Task: estimate the HSE06+D3 result for ordered GaTe$_{0.5}$S$_{0.5}$ [P$\bar{6}$m2, #187] (P3m1 ordered phase, 0% dissimilar pairs) (remark: doubtful: a label or description may not fit the structure that was computed).
Answer: energy relative to the P63mc order -0.739 meV/atom